Calculated properties

Task: estimate the LAK result for Sc2Bi2Se4TeS (space group C2/m) (remark: doubtful: it includes the strain energy of another functional's geometry).
Answer: energy of mixing from Bi4Se4TeS and Sc4Se4TeS in the C2/m structure 29.73 meV/atom